When Cl6H9Mo2N3 [Cm, #8] is calculated with r2SCAN+rVV10, the heat of formation is -0.82 eV atom⁻¹.